First-principles data

AlN (aluminium nitride), Al-site P (P_Al), charge -2, Cs symmetry, atom: the defect's P, with 2 N and 2 Al as neighbours by r2SCAN → highest single-atom vibrational wavenumber with all other atoms frozen 399 1/cm, Einstein wavenumber along the intermediate principal axis (all other atoms fixed) 349 1/cm, single-atom vibrational frequency in the softest direction with all other atoms frozen 332 1/cm
4H-carborundum, B–Be defect pair (B_Si–Be_Si), 4H polytype, charge -1, C1 symmetry, atom: the defect's Be, with 3 C as neighbours by r2SCAN → highest single-atom vibrational wavenumber with all other atoms frozen 657 1/cm, Einstein wavenumber along the intermediate principal axis (all other atoms fixed) 640 1/cm, single-atom vibrational frequency in the softest direction with all other atoms frozen 463 1/cm